First-principles data

According to HSE06, Li on Al's site next to Mg on Al's site in wurtzite AlN in P63mc (charge -1, spin 1, about Cs symmetry, nucleus: N with 2 Al at 1.85 Å, 1 Mg at 2.02 Å and 1 Li at 2.15 Å, with the most spin) has an a_iso(¹⁴N) of 9.44 MHz, an axial part b of the ¹⁴N hyperfine interaction (A∥ = a_iso + 2b) of 17.3 MHz, a ¹⁴N nuclear quadrupole coupling constant of 5.95 MHz, a η_EFG of 0.14, a net unpaired spin inside the atomic Voronoi polyhedron of 0.765 electrons and a spin-up minus spin-down s occupation in the atom's PAW sphere of 0.017 electrons.
According to DD-PBE0 on HSE06 geometries, O on N's site next to O on N's site in h-BN in P63/mmc (at the measured lattice, charge +1, spin 1/2, about Cs symmetry, nucleus: N with 3 B at 1.45 Å, 3.9 Å from the atom with the most spin, mean of 2 alike) has an a_iso(¹⁴N) of 0.61 MHz, an axial part b of the ¹⁴N hyperfine interaction (A∥ = a_iso + 2b) of 0.17 MHz, a ¹⁴N nuclear quadrupole coupling constant of -0.06 MHz and a net unpaired spin inside the atomic Voronoi polyhedron of 0.002 electrons.